Simulation summary

| compound | symmetry | case | functional | calculated band gap [eV] |
|---|---|---|---|---|
| HfSi2O6 | C222 | P = 5 GPa | DFT (PBEsol) | 5.0 |